hydroxylated alpha-phase Al2O3 (0001) with 15.3 × 10¹⁴ bridging OH groups per cm², C atom (in CH2Al; bonded to 2 H and Al) of the adsorbed product of the step O-AlMe2* → O-Al(CH2)* + CH4 (earlier: AlMe3 monomer binds at O-H and loses Me as CH4), surface coverage 0.73 nm⁻² by PBEsol ΔSCF on r²SCAN+rVV10 geometries (remark: not checked against measurements; the product may have lower forms) => C 1s photoelectron binding-energy shift ΔE_b, taking C bonded to 3 H and Al in gaseous (CH3)3Al as zero -4.64 eV
a-InGaZnO (In:Ga:Zn = 1:4:1), O atom (bonded to 1 In and 2 Ga; 3.84 Å from the defect) at interstitial H (charge -1; as H on metal; nearest metals In at 1.8 Å, Ga at 2.2 Å, Ga at 2.5 Å, Ga at 2.7 Å and In at 2.8 Å) by DFT-r2SCAN (remark: such values missed their lab check; a learned potential made the glass; usually not the lowest form at this charge; includes a lasting rearrangement of the glass) => ¹⁷O quadrupolar coupling constant C_Q 4.16 MHz, electric field gradient asymmetry parameter 0.18
ZnEt2 adsorbed on bare zinc-blende ZnS(110), coverage 0.82 per nm², intact by rev-vdW-DF2//r²SCAN+rVV10 (remark: the same calculation in r2SCAN+rVV10 missed its lab check) => ΔE_ads (negative means binding) -0.73 eV
polar orthorhombic (Pca21) HfO2 with Er on 6.25% of the cation sites and compensating vacancies on 1.56% of the O sites, (111) film biaxially strained by -2%, one Hf30Er2O63 SQS, P reversal in 32 f.u., lowest path found, path unconstrained by HSE06 on r²SCAN+rVV10 geometries (remark: not checked against measurements) => activation barrier for ferroelectric switching 35.0 meV per formula unit
the transition state for diffusion of O into the stepped Ru(10-15) surface, the most weakly bound atom of an adsorbed layer of 14.8 O atoms/nm² (15 per cell), with the others left on the surface, between its most stable site on the surface and that up to 2.15 Å deep by rev-vdW-DF2 (remark: the highest saddle may be that of a move along the surface) => O vibrational frequency (lower of two transverse modes, frozen lattice) 486 cm^-1, upper transverse-mode frequency of oxygen in the rigid-lattice approximation 630 cm^-1
Ge-Si bond-breaking step in wet etching of SiGe (modeled by the GeH2(SiH3)-SiH3 cluster) by liquid water, direct reaction in pure water with 4 more waters included explicitly, no intermediate adduct by PBE0-D3(BJ)/SMD//B3LYP-D4 (remark: this method missed its lab check; in ωB97M-V/SMD it lies below a neighboring minimum, so is no barrier from that side) => Gibbs energy of the Ge–O cleavage/H-transfer transition state TS2 at 25 °C relative to the reactants at infinite separation 177.1 kJ mol⁻¹
HfZrO4 (Pc), interstitial N, net spin 1 μB at charge -2 and 0 μB at charge -3 by HISS (remark: one charge is never the lowest (negative U); the same atoms are lower as another defect; such values missed their lab check) => E_em for electron capture at q = -2 (vertical, if radiative) 1.32 eV, vertical photoionization energy for electron emission from charge state -3 4.71 eV
α-quartz SiO2 (P3221), sulfur–sodium complex (S_O–Na_i), charge 0, spin 1/2, about C1 symmetry, nucleus: O with 2 Si at 1.59 to 1.73 Å and 1 Na at 2.48 Å, 1.73 Å from the atom with the most spin by DD-PBE0 on HSE06 geometries => ¹⁷O Fermi contact term -118 MHz, anisotropic ¹⁷O hyperfine coupling constant b (A∥ = a + 2b) -18.0 MHz, e²qQ/h for ¹⁷O -4.73 MHz, net spin within the atom's Voronoi cell 0.123 electrons
o-HfO2 (Pca21) with 6.25 cation % Y filled layer by layer into adjacent cation planes stacked along [001] and compensating vacancies at 1.56% of the O positions, unstressed, Hf30Y2O63 simulation cell, uniform polarization switching through a tetragonal intermediate structure by DFT-r2SCAN (remark: the same calculation in r2SCAN+rVV10 missed its lab check; real films switch at far lower fields) => E_c,int from the path's maximum slope, forward direction 15.0 MV/cm, theoretical intrinsic coercivity from the steepest slope of the polarization-reversal path, backward 13.5 MV/cm
amorphous In-Ga-Zn oxide (In:Ga:Zn = 3:2:1), O atom (bonded to 3 In and 1 Ga at 1.92 to 2.24 Å), defect-free, quenched sample 5 by HSE06 on r²SCAN geometries (remark: such values missed their lab check; a learned potential made the glass) => ¹⁷O quadrupolar coupling constant C_Q -1.56 MHz
F-43m GaP containing 3.9×10²⁰ cm⁻³ of Zn_Ga defects (1.56% of Ga sites), neutral dopants in a periodic supercell, undoped r2SCAN lattice parameters, without SOC by TASK on r²SCAN geometries (remark: the same calculation in HSE06 missed its lab check) => calculated shift in band-gap energy when the undoped host is given as many holes, balanced by a uniform negative background charge 0.012 eV, m*_h,opt of the undoped host at matched carrier density with jellium compensation 0.424 mₑ, unscreened plasma energy of the pristine host with as many holes and a uniform compensating background charge 1.12 eV
Mg-substituted polar orthorhombic ZrO2 with Mg on 3.12% of cation sites, having compensating vacancies on 1.56% and uncompensated vacancies on 1.56% of its O sites, zero stress, single Zr31MgO62 SQS, single domain, axis 1 ∥ long axis, axis 3 ∥ P (fluorite reference) by r²SCAN+rVV10 (remark: not checked against measurements) => elastic constant C11 354 GPa, elastic constant C22 368 GPa, elastic constant C33 364 GPa, elastic constant C23 123 GPa, elastic constant C13 109 GPa, elastic constant C12 140 GPa
PtAl2 (Fm-3m), free-standing 1.05 nm diameter [110] nanowire, 21 atoms per repeat, as Al14Pt7, 300 K, current along the wire by PBEsol + non-self-consistent spin-orbit coupling on rescaled r²SCAN geometries (remark: not checked against measurements; partly reconstructed from the ideal cut) => ballistic conductance G_b 6.10 G₀, ballistic Landauer conductance per cross-sectional area G/A 0.550 ×10¹⁵ S/m², specific ballistic conductance (G/A) divided by its bulk value 0.642, σ/σ_bulk (same constant τ) 0.507
orthorhombic Sb2Se3 (Pnma), Sn on Se's site, on the 4c site with 3 Sb neighbours at a mean 2.87 Å, in the growth that favours it most, with chemical potentials relative to the elements of -0.47 eV for Sn and -0.48 eV for Se by r²SCAN+rVV10 with HSE06 band edges (remark: a lower state may be missing; not checked against measurements) => charge-state -1 formation energy (E_F at the VB maximum) 2.52 eV, charge-state -2 formation energy (E_F at the VB maximum) 3.53 eV
reaction Zr(CH3O)* + H* → Zr* + CH3OH* on Si-terminated ZrSi2(021) (axes c < a < b) by optB88-vdW//rev-vdW-DF2 (remark: the same calculation in rev-vdW-DF2 missed its lab check; the path's real top is probably higher; only an estimate, as no saddle converged) => energy barrier measured from the isolated adsorbed reactants 2.34 eV
a-InGaZnO (In:Ga:Zn = 4:1:1), O atom (bonded to 3 In and 2 Zn at 2.18 to 2.34 Å), no defects, quench #6 by HSE06 on r²SCAN geometries (remark: such values missed their lab check; a learned potential made the glass; the sign means little, as η is near 1) => ¹⁷O quadrupolar coupling constant C_Q -2.46 MHz